Computed values

We ran r2SCAN+rVV10 on MoF6 adsorbed on CoSi2(111) terminating in a Si-Co-Si sandwich layer, without adsorbates (1.10 nm² cell) (remark: includes a rearrangement of the surface; the adsorbed molecule has a nearly broken bond) and found that its d_min(F_molecule–Si_surface) is 1.69 Å, its relative lengthening of the molecule's most elongated Mo-F bond upon adsorption is 23 % and its Bader net charge of the adsorbate is -2.00 e.